First-principles data

the aqueous conversion of [Zr(C6H5O7)(OH)2(H2O)2]⁻ (capped octahedral, singlet, ligand bound by 1 alcohol O and 2 carboxyl O, protonated at carboxyl O) to [Zr(C6H5O7)(OH)2(H2O)]⁻ (octahedral, singlet, ligand bound by 1 alcohol O and 2 carboxyl O, protonated at carboxyl O), balanced by liquid water; ligand, in any protonation state: citrate by PBE0-D3(BJ)/SMD//B3LYP-D4 with no outer waters (remark: not checked against measurements) => standard free energy change ΔG° at 25 °C -11.8 kJ/mol
amorphous In-Ga-Zn oxide (In:Ga:Zn = 1:2:1), Ga atom (neighbours O at 1.86, 1.87 and 1.90 Å; H at 1.56 Å; nearest metal Ga at 2.99 Å; 1.56 Å from the defect) at interstitial H (charge -1; as H on metal; nearest metals Ga at 1.6 Å, Zn at 2.2 Å, Zn at 2.6 Å, Ga at 3.1 Å and Ga at 3.2 Å) by r2SCAN ΔSCF (remark: not checked against measurements; a learned potential made the glass; usually not the lowest form at this charge; includes a lasting rearrangement of the glass; without the cell's charged background, about 0.2 eV higher per unit of positive charge) => Ga 2p XPS binding energy shift vs. the mean over Ga atoms in the defect-free film -0.18 eV
bare 2×2-reconstructed Si(111) containing adatoms and rest atoms, following iodine adsorption to 11.7 × 10¹⁴ cm⁻², removal of one surface atom as SiI4(g), surface unit cell of 1.53 nm² by HSE06//r2SCAN+rVV10 (remark: not checked against measurements; a rebuilt layer, which a real surface needn't reach; an upper bound) => energy required for removal at the least strongly held site found, any ligands being taken from the surface 0.08 eV
bare Ti(0001), O atom (in C6H5CoO; bonded to C, and to 3 Ti of the surface) of the adsorbed product of the step CoCp(CO)2 → Co(C5H5)(CO)* + CO*, coverage 0.84 per nm² by PBEsol ΔSCF on r2SCAN+rVV10 geometries (remark: its lab check passed, but had no case like this; the product may have lower forms) => BE(O 1s) relative to the Fermi edge with single-line experimental calibration 532.34 eV
zirconium orthosilicate [I4$_{1}$/amd], O-site F complexed with a Si vacancy defect, charge 0, spin 1/2, about Cs symmetry, nucleus: Zr with 8 O at 2.14 to 2.20 Å, 2.16 Å from the atom with the most spin by DFT-HSE06 (remark: the isotropic part lacks core polarization) => anisotropic component (A∥ − A$_{iso}$)/2 of the ⁹¹Zr hyperfine tensor -0.42 MHz
Ru atom inserted into amorphous Sc$_{2}$O$_{3}$, charge state +2, averaged over the lowest-energy site in each cell by DFT-r2SCAN (remark: a learned potential made the glass) => Bader charge of Ru 1.02 e, total spin moment of the cell 1 μ_B
ordered Hf$_{0.5}$Zr$_{0.5}$O$_{2}$ [P$\bar{1}$], Hf-site Re, alloy with ordered site occupancies by DD-RSH-CAM (remark: spin-orbit coupling matters here, and is left out; less sure for a partly filled d or f shell) => (2+/3+) thermodynamic transition level above the valence band edge 1.86 eV, (2+/3+) thermodynamic transition level below the conduction band edge 4.67 eV, (1+/2+) thermodynamic transition level above the valence band edge 2.33 eV, (1+/2+) thermodynamic transition level below the conduction band edge 4.19 eV, (0/1+) thermodynamic transition level above the valence band edge 3.35 eV, (0/1+) thermodynamic transition level below the conduction band edge 3.18 eV
amorphous gallium zinc oxide with an atomic Ga:Zn ratio of 1:2, Zn atom (bonded to 4 O; 1.65 Å from the defect) at an O vacancy (charge +2; the missing O was bonded to 1 Ga and 2 Zn; nearest metals Zn at 1.7 Å, Ga at 2.6 Å, Zn at 3.1 Å, Zn at 3.2 Å and Ga at 3.3 Å) by DFT-r2SCAN (remark: such values missed their lab check; a learned potential made the glass) => QCC C_Q for Zn-67 -28.4 MHz, electric field gradient asymmetry parameter 0.81
O interstitial near the SiO$_{2}$/4H-SiC(11$\bar{2}$0) interface, z = 0.8 Å into a-SiO$_{2}$ (z = 0 at interface 1), nearest bonded atoms 2 Si at q = 0 and 2 Si at q = -2 by HISS (remark: one site in one model; a metastable level in HSE06; its rebonding leaves an atom further out short of a bond; the defect moves or rebonds away from this site; its depth differs with its charge; the same calculation in HSE06 missed its lab check) => trap energy E$_{T}$ − E$_{V}$ for the 0/-1 transition, with E$_{V}$ of 4H-SiC 2.64 eV
cation-codoped polar orthorhombic HfO$_{2}$ containing Al (6.25% of cation sites) and V (6.25% of cation sites), stress-free, one Hf$_{28}$Al$_{2}$V$_{2}$O$_{64}$ SQS, homogeneous ferroelectric reversal along the tetragonal-mediated path by DFT (LDA) (remark: the same calculation in r2SCAN+rVV10 missed its lab check; the tetragonal structure is distorted; real films switch at far lower fields) => intrinsic coercive field from the maximum slope of the switching path, forward 36.7 MV/cm, intrinsic coercive field from the maximum slope of the switching path, backward 10.8 MV/cm
(101)-oriented alpha-cristobalite SiO$_{2}$ with a silanol number of 4.9 OH/nm2 (all single silanols), reaction O-SiHCl2* + H2 → O-SiH2Cl* + HCl (co-reactant's ligand exchange; following O-H* + SiHCl3 → O-SiHCl2* + HCl; the grafted Si is bonded to one O of the surface), 1.63 nm² surface cell by r2SCAN+rVV10 => highest occupied level of the slab relative to the vacuum level before the reaction -8.08 eV, vacuum-referenced LUMO level of the slab prior to the reaction -1.37 eV, change in the supercell dipole moment along the outward surface normal from the pre-reaction surface to the TS 0.13 e Å
ordered AlSb$_{0.5}$As$_{0.5}$ [P$\bar{4}$m2], Al-site Sr, alloy with ordered site occupancies by DD-RSH-CAM (remark: this method missed its lab check) => maximum stable charge state 1 e, lowest stable defect charge state -1 e